First-principles data

Ni(acac) adsorbed on Al-terminated NiAl(100), acac: acetylacetonate
functional: optB88-vdW//rev-vdW-DF2
remark: the same calculation in rev-vdW-DF2 missed its lab check
formation energy relative to Ni(s), CH4(g), H2O(g) and H2(g): 1.61 eV

V_O near the amorphous-Al2O3/SnO(001) interface, 6.1 Å deep in amorphous Al2O3 from interface 2, site coordinated to 3 Al, EF = 0 measured from the SnO VBM, molecular O2 reference
functional: HISS
remark: one site in one model; not checked against measurements
formation energy for a defect charge of +1: 6.07 eV

H adatom on Ir(111) already carrying 6.2 CN species/nm², cell cross-section 1.61 nm^2
functional: r²SCAN+rVV10//rev-vdW-DF2
remark: the same calculation in rev-vdW-DF2 missed its lab check on clean surfaces; the search may have missed a lower arrangement of the layer
formation energy relative to H2(g): -0.24 eV

CH2CHC/Rh(100) adsorption system
functional: rev-vdW-DF2
remark: this method missed its lab check
ΔE_form (ref. CH4(g) and H2(g)): 2.30 eV

ZrHCpCl2 adsorbed on Al-terminated D023-ZrAl3(110)
functional: r²SCAN+rVV10//rev-vdW-DF2
remark: the same calculation in rev-vdW-DF2 missed its lab check
formation energy relative to Zr(s), CH4(g), HCl(g) and H2(g): -0.11 eV

Al_Hf near the a-HfO2/a-Al2O3 interface, 2.2 Å into the amorphous HfO2 from interface 2, at a site bonded to 6 O, Fermi level at the VBM of amorphous HfO2, against fcc Al and hcp Hf
functional: DFT-HSE06
remark: one site in one model; not converged with the cell's size; a hybrid's energy for a metal is a doubtful reference; not checked against measurements
formation energy for a defect charge of +1: 2.39 eV
formation energy for a defect charge of 0: 4.13 eV
formation energy for a defect charge of -1: 5.48 eV

HCO adsorbed on Ru(0001) precovered with 1.3 dmbd per nm², 1.59 nm² cell, dmbd: 2,3-dimethylbutadiene
functional: RPBE//rev-vdW-DF2
remark: the same calculation in rev-vdW-DF2 missed its lab check on clean surfaces; an adsorbed state may be short-lived
formation energy w.r.t. CH4(g) + H2O(g) + H2(g): 1.93 eV